Simulation summary

Formula & Space group & Theory & Result \\
\hline
MgGa2SiP4 & I-42m & HSE06 & total magnetic moment per atom 0.0 Bohr magnetons per atom \\
BiRe4S8Br2 & P-1 & vdW-DF-cx & total magnetic moment per atom 0.0 Bohr magnetons per atom \\
La3As2Se & Immm & r²SCAN+rVV10 & volume 29 A^3/atom \\
Ca3Fe5GaAs6 & P1 & r2SCAN & formation enthalpy -0.5 eV atom⁻¹ \\